Computed values

DFT-r2SCAN gives substitutional sodium on the indium site in cubic indium oxide (charge 0, on the In site with 6 O at 2.13 to 2.23 Å) a Bader charge of one In atom 3.9 Å from the defect center of 1.93 e and an average Bader charge of 2 O atoms 4.2 Å from the defect center of -1.28 e.